Simulation summary

compound & symmetry & case & method & remark & top zone-centre optical mode [cm⁻¹] \\
\hline
Mo4 Ru3 W1 & #123 & - & MACE-MPA-0 (machine-learned potential) & without LO-TO splitting & 181 \\
Ca2La4CoNi3 & Cm & -1% biaxial strain in the (001) plane & PET-OMat-S (machine-learned potential) & without LO-TO splitting & 167 \\
C1 Ge6 Sn1 & #156 & - & DFT-r2SCAN & without LO-TO splitting & 595 \\
ilmenite-type CdSnO$_3$ & - & uniaxial strain ε = +1.5% along [11-20] & r2SCAN+D3(BJ) & without LO-TO splitting & 626 \\
Mg1 O5 Zn4 & #82 & - & r2SCAN+D3(BJ)-ATM & without LO-TO splitting & 559 \\
Ba1 Si2 Sr1 Zn2 & #164 & - & PET-OMat-S (machine-learned potential) & without LO-TO splitting & 263 \\
Al1 Ga1 Sr1 Zn2 & #44 & - & PET-OMAD-S (machine-learned potential) & without LO-TO splitting & 245 \\
Hf3 Pt1 S3 Se5 & #156 & -2% (0001) biaxial strain & rVV10 & without LO-TO splitting & 315 \\